Calculated properties

Formula & System & Functional & Remark & Result \\
\hline
Σ83 (735)[11-2] symmetric tilt grain boundary in fcc Cu & - & PBEsol + Landauer transport & the same calculation in r2SCAN missed its lab check & resistance-area product 0.193 fΩ m²; average electron reflection coefficient 18.0 %; ballistic Landauer conductance per unit area 0.9320 ×10¹⁵ S/m² \\
CsCl-type NiAl Σ75 (3 $\bar{4}$ 0)/(2 $\bar{1}$1 10) asymmetric grain boundary (θ = 52.2°) with N solute atoms & lowest arrangement found, 3.25 solute atoms per nm² & LAK + Landauer transport & the same calculation in r2SCAN missed its lab check on pure metals' clean boundaries; may depend on the cell's size; may not be converged & resistance-area product 1.07 fΩ m²; average reflection probability R for electrons incident from the (3 $\bar{4}$ 0) grain 52.3 %; average reflection probability R for electrons incident from the (2 $\bar{1}$1 10) grain 52.8 %; ballistic Landauer conductance per unit area 0.4888 ×10¹⁵ S/m² \\
fcc Cu(111) / bcc W(110) junction & listed from the bottom up, matched at 9:7 surface cells, strained by up to 1.3%, each crystal's close-packed rows turned from the last one's by 7° & LAK + Landauer transport & the same calculation in r2SCAN missed its lab check; an idealized interface & resistance-area product 4.10 fΩ m²; mean electron reflectivity seen from the lower Cu 83.0 %; average reflection probability R for electrons incident from the upper W side 72.5 %; ballistic Landauer conductance per unit area 0.1898 ×10¹⁵ S/m² \\
fcc Al bicrystal boundary of Σ3 asymmetric tilt type, (441)∥(225), tilt axis [1$\bar{1}$0] & - & PBEsol + Landauer transport & the same calculation in r2SCAN missed its lab check & resistance-area product 0.220 fΩ m²; average reflection probability R for electrons incident from the (441) grain 23.1 %; average reflection probability R for electrons incident from the (225) grain 25.9 %; ballistic Landauer conductance per unit area 1.117 ×10¹⁵ S/m² \\
Σ21 (541)[-111] symmetric tilt grain boundary in fcc Au & - & PBEsol + SOC + Landauer transport & the same calculation in r2SCAN missed its lab check; may depend on the cell's size & resistance-area product 0.151 fΩ m²; average electron reflection coefficient 11.9 %; ballistic Landauer conductance per unit area 0.7837 ×10¹⁵ S/m² \\
the Σ17 (410)[001] symmetric tilt grain boundary in fcc Rh & - & LAK + Landauer transport & the same calculation in r2SCAN missed its lab check & resistance-area product 0.393 fΩ m²; average electron reflection coefficient 48.4 %; ballistic Landauer conductance per unit area 1.232 ×10¹⁵ S/m² \\
fcc Ir(111) / ~10 Å melt-quenched W$_2$N / fcc Ir(111) junction & mean of 3 small samples, listed from the bottom up, close-packed rows parallel, the two leads aligned & r²SCAN + Landauer transport & this method missed its lab check on sharp joins of pure metals; a learned potential made the glass & resistance-area product 3.15 fΩ m² \\
MnP-type NiSi(010) / 4 atomic planes of rock-salt TiN(001) / MnP-type NiSi(010) junction & listed from the bottom up, matched at 5:16:5 surface cells, strained by up to 3%, each crystal's close-packed rows turned from the last one's by 3° then 3° & PBEsol + Landauer transport & the same calculation in r2SCAN missed its lab check on sharp joins of pure metals; an idealized interface; a lower structure may exist & resistance-area product 3.62 fΩ m²; average electron reflection coefficient 67.6 %; ballistic Landauer conductance per unit area 0.1867 ×10¹⁵ S/m² \\
Al-terminated θ-CuAl2(110) / one sheet of h-BN / Al-terminated θ-CuAl2(110) junction & listed from the bottom up, matched at 1:4:1 surface cells, strained by up to 2.2%, each crystal's close-packed rows turned from the last one's by 28° then 28°, taking the sheet's zigzag rows & PBEsol + Landauer transport & the same calculation in r2SCAN missed its lab check on sharp joins of pure metals; an idealized interface; may not be converged & resistance-area product 32.0 fΩ m²; average electron reflection coefficient 96.8 %; ballistic Landauer conductance per unit area 0.03021 ×10¹⁵ S/m² \\
Ir-Ir contact between fcc (111) faces with interfacial B at 6.9 at/nm² & listed from the bottom up, close-packed rows parallel, the two leads twinned & PBEsol + Landauer transport & the same calculation in r2SCAN missed its lab check on sharp joins of pure metals; an idealized interface & resistance-area product 0.699 fΩ m²; average electron reflection coefficient 57.0 %; ballistic Landauer conductance per unit area 0.8151 ×10¹⁵ S/m² \\
D022 Al3Ti(112) / 7.3 F atoms per nm² / D022 Al3Ti(112) junction & listed from the bottom up, close-packed rows parallel, the two leads twinned & LDA + Landauer transport & the same calculation in r2SCAN missed its lab check on sharp joins of pure metals; an idealized interface; its magnetic state is unsure; a lower structure may exist & resistance-area product 2.58 fΩ m²; average electron reflection coefficient 57.0 %; ballistic Landauer conductance per unit area 0.2205 ×10¹⁵ S/m² \\
the Σ51 (117)[1-10] symmetric tilt grain boundary in rock-salt HfN & - & PBEsol + Landauer transport & the same calculation in r2SCAN missed its lab check on pure metals' clean boundaries & resistance-area product 2.60 fΩ m²; average electron reflection coefficient 73.9 %; ballistic Landauer conductance per unit area 0.2845 ×10¹⁵ S/m² \\
fcc Cu(111) / 4 atomic planes of W2N (fcc metal with ordered N in half of its octahedral holes)(001) / fcc Cu(111) junction & listed from the bottom up, matched at 10:3:10 surface cells, strained by up to 1.4%, each crystal's close-packed rows turned from the last one's by 14° then 14°, the two leads twinned & r²SCAN + Landauer transport & this method missed its lab check on sharp joins of pure metals; an idealized interface & resistance-area product 2.09 fΩ m²; average electron reflection coefficient 69.9 %; ballistic Landauer conductance per unit area 0.3349 ×10¹⁵ S/m² \\
(20$\bar{2}$5) twin interface in WC-type MoP & - & PBEsol + Landauer transport & the same calculation in r2SCAN missed its lab check on pure metals' clean boundaries; a lower structure may exist; may depend on the cell's size & resistance-area product 1.75 fΩ m²; average electron reflection coefficient 56.5 %; ballistic Landauer conductance per unit area 0.3230 ×10¹⁵ S/m² \\
[1$\bar{1}$00] symmetric tilt grain boundary with boundary plane (11$\bar{2}$1) in hcp Re & - & PBEsol + SOC + Landauer transport & the same calculation in r2SCAN missed its lab check & resistance-area product 1.11 fΩ m²; average electron reflection coefficient 51.6 %; ballistic Landauer conductance per unit area 0.4653 ×10¹⁵ S/m² \\
asymmetric 35.4° grain boundary (1 -4 1)/(-11 -4 5) (Σ27) in bcc Mo & - & PBEsol + Landauer transport & the same calculation in r2SCAN missed its lab check; a form of nearly equal energy has another resistance & resistance-area product 0.908 fΩ m²; average reflection probability R for electrons incident from the (1 $\bar{4}$ 1) grain 53.7 %; average reflection probability R for electrons incident from the ($\bar{1}$1 $\bar{4}$ 5) grain 53.0 %; ballistic Landauer conductance per unit area 0.5877 ×10¹⁵ S/m² \\
Σ21 (111) twist grain boundary in fluorite NiSi2 & - & PBEsol + Landauer transport & the same calculation in r2SCAN missed its lab check on pure metals' clean boundaries & resistance-area product 3.19 fΩ m²; average electron reflection coefficient 66.1 %; ballistic Landauer conductance per unit area 0.2074 ×10¹⁵ S/m² \\
Σ35 (513)[11-2] symmetric tilt grain boundary in fcc Ag & - & LAK + Landauer transport & the same calculation in r2SCAN missed its lab check & resistance-area product 0.0918 fΩ m²; average electron reflection coefficient 7.56 %; ballistic Landauer conductance per unit area 0.8238 ×10¹⁵ S/m² \\
the asymmetric 57° grain boundary (6 -1 -5 -9)/(-2 5 -3 -11) in hcp Ru & - & LAK + Landauer transport & the same calculation in r2SCAN missed its lab check & resistance-area product 0.694 fΩ m²; average reflection probability R for electrons incident from the (6 $\bar{1}$ $\bar{5}$ $\bar{9}$) grain 54.2 %; average reflection probability R for electrons incident from the ($\bar{2}$ 5 $\bar{3}$ $\bar{1}$1) grain 55.5 %; ballistic Landauer conductance per unit area 0.7906 ×10¹⁵ S/m² \\
bcc-Ta(110)/fcc-Cu(111) heterostructure & the lowest in energy of 3 small samples, listed from the bottom up, matched at 10:14 surface cells, strained by up to 1.6%, each crystal's close-packed rows turned from the last one's by 9°, with about 50% of the atoms exchanged at random between the two interfacial planes & r²SCAN + Landauer transport & this method missed its lab check on sharp joins of pure metals; the mixing is imposed, and needn't be stable & resistance-area product 1.12 fΩ m²; mean electron reflectivity seen from the lower Ta 68.6 %; average reflection probability R for electrons incident from the upper Cu side 51.8 %; ballistic Landauer conductance per unit area 0.5383 ×10¹⁵ S/m² \\
interface between bcc W(110) and C49-type ZrSi$_2$(001) & listed from the bottom up, matched at 12:3 surface cells, strained by up to 2.2%, each crystal's close-packed rows turned from the last one's by 17° & PBEsol + Landauer transport & the same calculation in r2SCAN missed its lab check on sharp joins of pure metals; an idealized interface; may not be converged & resistance-area product 3.64 fΩ m²; mean electron reflectivity seen from the lower W 79.4 %; mean backscattering probability for electrons from the upper ZrSi$_2$ 53.7 %; ballistic Landauer conductance per unit area 0.1830 ×10¹⁵ S/m² \\
interface formed by the (0001) surface of hcp ruthenium and the (111) surface of fcc rhodium & mean of 3 small samples, listed from the bottom up, strained by up to 0.3%, close-packed rows parallel, with about 25% of the atoms exchanged at random between the two interfacial planes & r²SCAN + Landauer transport & this method missed its lab check on sharp joins of pure metals; the mixing is imposed, and needn't be stable; it has moments that may be an artifact & resistance-area product 0.305 fΩ m² \\
the fcc Cu(111) / one sheet of 2H-MoS2 / fcc Cu(111) junction & listed from the bottom up, matched at 19:12:19 surface cells, strained by up to 0.1%, each crystal's close-packed rows turned from the last one's by 7° then 7°, the two leads twinned, taking the sheet's zigzag rows & LAK + Landauer transport & the same calculation in r2SCAN missed its lab check on sharp joins of pure metals; an idealized interface & resistance-area product 2.00 fΩ m²; average electron reflection coefficient 69.2 %; ballistic Landauer conductance per unit area 0.3454 ×10¹⁵ S/m² \\
Σ59 (3 3 10)[1-10] symmetric tilt grain boundary in bcc W & - & r²SCAN + Landauer transport & this method missed its lab check & resistance-area product 1.49 fΩ m²; average electron reflection coefficient 56.3 %; ballistic Landauer conductance per unit area 0.3775 ×10¹⁵ S/m² \\
junction between the nitrogen-terminated (111) face of rock-salt TiN and the (111) face of face-centered cubic copper & listed from the bottom up, matched at 9:13 surface cells, strained by up to 0.8%, each crystal's close-packed rows turned from the last one's by 14° & LAK + Landauer transport & the same calculation in r2SCAN missed its lab check on sharp joins of pure metals; an idealized interface & resistance-area product 1.83 fΩ m²; average electron reflection probability R from the lower TiN side 71.6 %; average reflection probability R for electrons incident from the upper Cu side 66.3 %; ballistic Landauer conductance per unit area 0.3757 ×10¹⁵ S/m² \\
[1$\bar{1}$00] symmetric tilt grain boundary with boundary plane (11$\bar{2}$2) in hcp Hf & - & LAK + Landauer transport & the same calculation in r2SCAN missed its lab check & resistance-area product 3.66 fΩ m²; average electron reflection coefficient 65.4 %; ballistic Landauer conductance per unit area 0.1787 ×10¹⁵ S/m² \\
the hcp Ru(0001) / fcc Ir(111) junction & the lowest in energy of 3 small samples, listed from the bottom up, strained by up to 0.3%, close-packed rows parallel, with about 50% of the atoms exchanged at random between the two interfacial planes & r²SCAN + Landauer transport & this method missed its lab check on sharp joins of pure metals; the mixing is imposed, and needn't be stable & resistance-area product 0.320 fΩ m²; mean electron reflectivity seen from the lower Ru 32.5 %; average reflection probability R for electrons incident from the upper Ir side 40.2 %; ballistic Landauer conductance per unit area 1.137 ×10¹⁵ S/m² \\
the MnP-type NiSi(010) / 4 atomic planes of hcp Ti(0001) / MnP-type NiSi(010) junction & listed from the bottom up, matched at 1:4:1 surface cells, strained by up to 3.4%, each crystal's close-packed rows turned from the last one's by 13° then 13° & LDA + Landauer transport & the same calculation in r2SCAN missed its lab check on sharp joins of pure metals; an idealized interface; a layer is distorted or partly rebuilt; its magnetic state is unsure & resistance-area product 3.19 fΩ m²; average electron reflection coefficient 65.5 %; ballistic Landauer conductance per unit area 0.2052 ×10¹⁵ S/m² \\
Σ11 (113)[1-10] symmetric tilt grain boundary in bcc Ta & - & r²SCAN + Landauer transport & this method missed its lab check & resistance-area product 0.754 fΩ m²; average electron reflection coefficient 56.8 %; ballistic Landauer conductance per unit area 0.7533 ×10¹⁵ S/m² \\
the bcc Mo(110) / Si-terminated fluorite CoSi2(111) junction & listed from the bottom up, matched at 15:8 surface cells, strained by up to 2.4%, each crystal's close-packed rows turned from the last one's by 5° & r²SCAN + Landauer transport & this method missed its lab check on sharp joins of pure metals; an idealized interface; a layer is distorted or partly rebuilt & resistance-area product 1.88 fΩ m²; mean electron reflectivity seen from the lower Mo 71.6 %; mean backscattering probability for electrons from the upper CoSi$_2$ 57.6 %; ballistic Landauer conductance per unit area 0.3430 ×10¹⁵ S/m² \\
the MnP-type NiSi(010) / C11b WSi2(110) junction & listed from the bottom up, matched at 5:8 surface cells, strained by up to 2.2%, each crystal's close-packed rows turned from the last one's by 2° & LAK + Landauer transport & the same calculation in r2SCAN missed its lab check on sharp joins of pure metals; an idealized interface; sensitive to the cell, as the crystal has few channels & resistance-area product 10.7 fΩ m²; average electron reflection probability R from the lower NiSi side 88.5 %; mean backscattering probability for electrons from the upper WSi$_2$ 47.8 %; ballistic Landauer conductance per unit area 0.06362 ×10¹⁵ S/m² \\
the asymmetric 83° grain boundary (1 0 -1)/(-3 3 -2) in C11b MoSi2 & - & PBEsol + Landauer transport & the same calculation in r2SCAN missed its lab check on pure metals' clean boundaries; sensitive to the cell, as the crystal has few channels & resistance-area product 31.7 fΩ m²; average reflection probability R for electrons incident from the (1 0 $\bar{1}$) grain 81.7 %; average reflection probability R for electrons incident from the ($\bar{3}$ 3 $\bar{2}$) grain 80.3 %; ballistic Landauer conductance per unit area 0.02555 ×10¹⁵ S/m² \\